First-principles data

amorphous Ga-Zn oxide (Ga:Zn = 1:1), Zn atom (bonded to 4 O; 3.85 Å from the defect) at an O vacancy (charge +2; the missing O was bonded to 2 Ga and 1 Zn; nearest metals Zn at 1.5 Å, Ga at 2.1 Å, Ga at 2.9 Å, Zn at 3.1 Å and Ga at 3.3 Å)
functional: HSE06 on r2SCAN geometries
remark: such values missed their lab check; a learned potential made the glass; includes a lasting rearrangement of the glass
⁶⁷Zn quadrupole coupling constant (C_Q): -29.8 MHz

WN (space group Pm-3m), dissolved Na, rich limits set by the pure elements or spontaneous vacancies, ignoring other compounds
functional: RPBE on r2SCAN geometries
remark: not checked against measurements
Q_int (equilibrium, W-rich, from the most stable site): 6.49 eV
Q_int (equilibrium, N-rich, from the most stable site): 6.49 eV

amorphous 4:2:3 indium-gallium-zinc oxide, In atom (with a share of the trapped electrons; neighbours O at 2.14, 2.15 and 2.24 Å; nearest metal Zn at 2.52 Å; 1.83 Å from the defect) at an O vacancy with one H 2.7 Å away (charge -1; as H on metal; the missing O was bonded to 1 In, 1 Ga and 1 Zn; the metals nearest to the vacant site are Zn at 1.8 Å, In at 1.8 Å, In at 2.8 Å, In at 2.9 Å and Ga at 3.1 Å)
functional: LAK on r2SCAN geometries
remark: such values missed their lab check, which had only other elements; a learned potential made the glass; metals trap two of the electrons, and in HSE06 such forms are almost never as stable as charge +1
quadrupole coupling constant C_Q of ¹¹⁵In: -465 MHz
asymmetry parameter of the nuclear quadrupole interaction: 0.33

wet-etch step in which HF and H3O⁺ in water jointly break the Sc-O bond of the Sc2O3 cluster model Sc(OH)2(H2O)-OSc(OH)2(H2O), 3 further explicit waters, etchant at 1 mol/L, its parts already together, a path on which the metal first binds the new group
functional: ωB97M-V/C-PCM//B3LYP-D4
remark: this method missed its lab check; the metal has fewer neighbors than in many solids, so may react far more easily than its film; the metal may hold too few waters; ωB97M-V's barriers on metals are below measured ones; forms with a further bridge, which can be much lower, were left out
ΔG‡(25 °C, largest rise from reactants or any earlier minimum): 48.0 kJ/mol
log10 of the Eyring rate constant per bond (s⁻¹) at 25 °C and 1 M preassociated etchant: 4.4

monoclinic zirconium oxide (space group P21/c), substitutional carbon on the oxygen site (C_O), on the O site with 3 Zr neighbours at a mean 2.09 Å, net spin 1 μB at charge +5 and 0 μB at charge +4, in a metastable form at charge +5
functional: HISS
remark: it has rearranged away from the named sites; one charge is never the lowest (negative U); such values missed their lab check
Franck–Condon shift dFC in charge state +5, from the geometry of charge state +4: 2.40 eV
Franck–Condon shift dFC in charge state +4, from the geometry of charge state +5: 1.85 eV

orthorhombic antipolar HfO2 (space group No. 61, Pbca) containing lanthanum on 6.25% and tantalum on 6.25% of its cation sites, clamped to the polar phase's (001) plane at 0% biaxial strain, in its own lowest orientation, one quasi-random Hf28La2Ta2O64 cell
functional: r²SCAN
remark: not checked against measurements
shortest lattice parameter of the pseudocubic cell: 5.046 Å
middle pseudocubic lattice parameter: 5.070 Å
longest edge of the pseudocubic cell: 5.274 Å

single Mo adatom on the Cu_0.75Cr_0.25 top layer of Cu(100)
functional: GGA-PBEsol
remark: the same calculation in r2SCAN+rVV10 missed its lab check on metal adatoms; functionals disagree on its spin; the added element's arrangement is assumed
adatom binding energy relative to the free atom (negative = bound): -4.783 eV

reaction CpNi(NO)(g) + CH3OH(g) → Ni(CH3O)(NO)(g) + C5H6(g)
functional: PW6B95-D3(BJ)//ωB97X-D3(BJ)
remark: the same calculation in ωB97M-V missed its lab check on transition metals' reaction enthalpies; spin-contaminated
enthalpy of reaction at 298 K: 122.6 kJ/mol

fivefold-coordinated site on ScF3(100), ligand transfer F* + In(CH3)3 → CH3* + InF(CH3)2, which hands CH3 to a top Sc atom (originally bonded to 5 F), 1.62 nm² cell
functional: rev-vdW-DF2//r2SCAN+rVV10
remark: r2SCAN+rVV10 missed its lab check on barriers; no saddle was found; the product has a lower form
Ea from the adsorbed state: 3.08 eV

S/Au(100) (single adatom)
functional: r2SCAN+rVV10
remark: not checked against measurements
adatom binding energy relative to the free atom (negative = bound): -3.913 eV

wurtzite zinc(II) oxide, sulfur–copper defect pair (S_O–Cu_Zn), charge +2, C1 symmetry, local vibrational mode: the highest of 3 found about its light atoms, mainly a stretch of O-S
functional: RPBE at r2SCAN's lattice
remark: its lab check passed, but had no case like this
harmonic frequency: 662 cm⁻¹

Mo on Si's site near the interface of amorphous SiO2 on monolayer MoS2, 6.9 Å into the amorphous SiO2 from interface 2, at a site bonded to 4 O
functional: HISS
remark: one site in one model; shallow levels aren't counted
thermodynamically stable charge state for a Fermi energy at the VBM of single-layer MoS2: 1 e
energetically most favourable defect charge with the Fermi level at the CB edge of a single MoS2 layer: 0.00 e

gaseous SrCl2, name: strontium dichloride
functional: binary-encounter-Bethe (BEB) theory on G0W0 levels//ωB97X-D3(BJ)
remark: not checked against measurements
k_ion (Maxwellian electrons, kBT = 2 eV): 4.8e-16 m³/s
k_ion (Maxwellian electrons, kBT = 3 eV): 3.8e-15 m³/s
k_ion (Maxwellian electrons, kBT = 5 eV): 2.3e-14 m³/s
k_ion (Maxwellian electrons, kBT = 10 eV): 1e-13 m³/s

corundum (aluminium oxide), substitutional silver on the aluminum site (Ag_Al), charge -1, spin 1/2, about C1 symmetry, nucleus: O with 3 Al at 1.83 to 1.97 Å and 1 Ag at 2.17 Å, 2.17 Å from the atom with the most spin
functional: HSE
¹⁷O Fermi contact term: -59.0 MHz
anisotropic part b of the ¹⁷O hyperfine interaction (A∥ = a_iso + 2b): -23.7 MHz
¹⁷O NQCC: 2.31 MHz
nuclear quadrupole coupling asymmetry η: 0.78
site spin magnetisation (Voronoi-cell integration): 0.135 electrons
integrated s spin density inside the atomic PAW sphere: 0.008 electrons

bare Cu2O(111), ordered monolayer of the phosphonic acid C4H11O3P (R-PO(OH)2 → RPO3H* + H*, R = butyl, H* on a surface anion), 4.84 molecules per nm², 3 per cell
functional: rev-vdW-DF2
remark: this kind of calculation missed its lab check; such tilts were far too large; a non-stoichiometric surface may be more stable; not every molecule is bonded to the surface; protons moved, so the layer isn't quite the equation's product; includes a rearrangement of the surface
average tilt of the tails away from the perpendicular to the surface: 34.7 degrees

aqueous conversion of [Ru(HO2)3(H2O)3]⁺ (distorted octahedral, singlet, ligand bound by 3 O, protonated at O ×3) to [Ru(HO2)3(H2O)3]⁺ (octahedral, triplet, ligand bound by 3 O, protonated at O ×3), ligand, in any protonation state: peroxide
functional: r2SCAN-D4/SMD//B3LYP-D4 with no outer waters
remark: not checked against measurements; a structure keeps a stray imaginary mode
standard-state Gibbs free energy change (25 °C): 20.4 kJ/mol